At the r²SCAN level, GaCsBr6 (P1) shows an elastic Debye temperature of 79.20 K.

According to r²SCAN, PbCaSr (Pnma) (+2.4% shear strain between [010] and [001]) has a calculated band gap of 0.59 eV.